[HSE06 ΔSCF on r2SCAN+rVV10 geometries] fluorinated monoclinic HfO₂(1̄11) with a surface F density of 18.3 × 10¹⁴ cm⁻², surface Hf atom (bonded to 3 O and 4 F, and to N of the adsorbate; 2.1 Å below the adsorbate-free surface's top heavy atom) beside intact adsorbed NH3, adsorption density 0.76 nm⁻² (remark: its lab check passed, but had no case like this; the surface is metastable, as it has a lower form; a bond of the surface opens; less sure for a transition metal in a compound): XPS chemical shift of Hf 4f7/2 from the substrate component = 1.05 eV